Computed values

MgPbCdO2ICl in Cm; HSE; calculated band gap: 3.76 eV
HgBe3S2Se2 in Pmm2; HLE17; calculated band gap: 2.00 eV
cubic ZnS; DD-PBE0; calculated band gap: 3.39 eV [experimental value: band gap 3.6 eV (sphalerite)]
TaMo3N4 in P-3m1; r²SCAN; calculated band gap: 0.00 eV
MgNbIrNi in F-43m; WC; calculated band gap: 0.00 eV
TaPd2Cu in I4/mmm; GGA-PBEsol; calculated band gap: 0.00 eV
Mg2In3GaO8 in R-3m, biaxially strained by -1.2% in the (11-20) plane; HSEsol+SOC; calculated band gap: 3.60 eV
Ga4P3Bi in R3m; GGA-PBEsol; calculated band gap: 0.00 eV
NiAs-type NbS in P6_3/mmc, uniaxial [1-100] strain of +2%; HSE; calculated band gap: 0.00 eV
Ca2VAsO7 in Cm, +1% uniaxial strain along [100], other dimensions held; HSE; calculated band gap: 5.26 eV
Ti3Au2In in P4/mmm; GGA-PBEsol; calculated band gap: 0.00 eV
YAlO3 in Pnma, under 3 GPa; HSE; calculated band gap: 7.40 eV